Calculated properties

r2SCAN run on tetragonal K2Na2Au (P4/nmm), nonmagnetic calculation finished: ρ = 2.19 g/cm³, E_coh per atom = 1.56 eV atom⁻¹, DOS(EF) = 0.504 per eV per atom
r2SCAN run on orthorhombic Y3Ni4Ga7 (Immm) finished: ρ = 7.02 g/cm³, energy above the convex hull of competing phases = 72 meV atom⁻¹, E_coh per atom = 4.23 eV atom⁻¹, DOS(EF) = 0.54 per eV per atom
r²SCAN+rVV10 run on monoclinic Zn2(TeO3)Cl2 (P21/m) finished: ρ = 4.66 g/cm³, energy above the convex hull of competing phases = 16 meV atom⁻¹, E_coh per atom = 3.52 eV atom⁻¹
r2SCAN run on double perovskite Cs2NaYI6 (Fm-3m) finished: ρ = 4.10 g/cm³, energy above the convex hull of competing phases = 5 meV atom⁻¹, E_coh per atom = 3.11 eV atom⁻¹
r²SCAN+rVV10 run on Cs2PtAt6 (I4/mmm) finished: ρ = 7.39 g/cm³, energy above the convex hull of competing phases = 28 meV atom⁻¹
r²SCAN+rVV10 run on trigonal Hf4C3Cl2 (P-3m1) finished: ρ = 9.88 g/cm³, energy above the convex hull of competing phases = 0 meV atom⁻¹, E_coh per atom = 7.29 eV atom⁻¹, DOS(EF) = 0.14 per eV per atom
optB86b-vdW run on trigonal LiAg2 (P-3m1) finished: ρ = 7.53 g/cm³, energy above the convex hull of competing phases = 50 meV atom⁻¹, DOS(EF) = 0.29 per eV per atom
r2SCAN run on monoclinic dipotassium tungstate (C2/m) finished: ρ = 4.23 g/cm³, E_coh per atom = 5.38 eV atom⁻¹; vs experiment: density = 4.208 g/cm³ (monoclinic)
r2SCAN run on coloradoite (mercury telluride) finished: ρ = 7.68 g/cm³, E_coh per atom = 1.57 eV atom⁻¹, DOS(EF) = 0.005 per eV per atom; vs experiment: density = 8.07 g/cm³ (zincblende), cohesive energy = 1.6 eV per atom (298 K)
r2SCAN run on cubic CsNbMoN4 (F-43m) finished: ρ = 3.83 g/cm³, energy above the convex hull of competing phases = 49 meV atom⁻¹, E_coh per atom = 5.28 eV atom⁻¹
r2SCAN run on orthorhombic Sr2O(CO3) (Amm2) finished: ρ = 3.94 g/cm³, energy above the convex hull of competing phases = 135 meV atom⁻¹, E_coh per atom = 5.70 eV atom⁻¹
r²SCAN+D4 run on CuI3 (R-3m) finished: ρ = 4.84 g/cm³, energy above the convex hull of competing phases = 163 meV atom⁻¹, DOS(EF) = 0.19 per eV per atom